Simulation summary

trigonal Ti<sub>3</sub>Nb<sub>3</sub>Al<sub>2</sub>C<sub>4</sub> (space group P-3m1) ((0001)-plane biaxial strain: +1%) was studied in PET-OMAD-S (machine-learned potential), where its strain energy per atom equals 2.654 meV per atom and its average of the two in-plane principal stresses (tension taken as positive) equals 3.252 GPa. hexagonal RhCo<sub>2</sub> (space group P-6m2) (-2% axial strain in the [0001] direction) was studied in MACE-MPA-0 (machine-learned potential), where its strain energy per atom equals 5.426 meV per atom and its uniaxial normal stress (compression negative) equals -7.069 GPa. Within PBE+U, cubic ordered Mg<sub>0.75</sub>Zn<sub>0.25</sub>O (space group Pm-3m) (+0.5% axial strain in the [110] direction) is found to have a strain energy per atom of 0.087 meV per atom and a uniaxial normal stress (compression negative) of 1.325 GPa. Within SevenNet-0 (machine-learned potential), LaScTa2O8 (space group Cm, No. 8) (+0.75% [001] uniaxial strain) is found to have a strain energy per atom of 0.307 meV per atom and a uniaxial normal stress (compression negative) of 0.931 GPa. Within SevenNet-l3i5 (machine-learned potential), hexagonal HfCoGa (space group P-62m) ((10-10)-plane biaxial strain: -1.5%) is found to have a strain energy per atom of 2.396 meV per atom and an average of the two in-plane principal stresses (tension taken as positive) of -1.742 GPa. Within PBE+D3(BJ), hexagonal ordered In<sub>0.5</sub>Ga<sub>0.5</sub>Se<sub>0.5</sub>Te<sub>0.5</sub> (space group P-6m2) (+2.4% axial strain in the [11-20] direction) is found to have a strain energy per atom of 2.709 meV per atom and a uniaxial normal stress (compression negative) of 1.272 GPa. Within PET-MAD-S 1.6 (machine-learned potential), rhombohedral Sc (space group R-3m) ((0001)-plane biaxial strain: -1%) is found to have a strain energy per atom of 1.723 meV per atom and an average of the two in-plane principal stresses (tension taken as positive) of -1.103 GPa. Within SevenNet-0+D3(BJ) (machine-learned potential), trigonal Hf<sub>2</sub>ZrSe<sub>6</sub> (space group P-3m1) ((0001)-plane biaxial strain: +1.6%) is found to have a strain energy per atom of 4.410 meV per atom and an average of the two in-plane principal stresses (tension taken as positive) of 1.806 GPa.